Computed values

Task: estimate the DFT-r2SCAN result for substitutional Cr on the Ti site in tetragonal STO (defect charge of +2) (remark: such values missed their lab check, which had only other elements; metastable, as the same atoms form a lower defect).
Answer: initial-state ΔBE(Sr 3d) vs. defect-free crystal (single atom at r = 3.3 Å from defect center) 0.01 eV, initial-state Sr 3d core-level shift (CLS) in binding energy vs. pristine bulk, mean over 5 atoms 3.4 Å from the defect centre 0.01 eV, initial-state Sr 3d core-level shift (CLS) in binding energy vs. pristine bulk, mean over 2 atoms 3.5 Å from the defect centre -0.06 eV and initial-state Ti 2p core-level shift (CLS) in binding energy vs. pristine bulk, mean over 2 atoms 3.9 Å from the defect centre -0.12 eV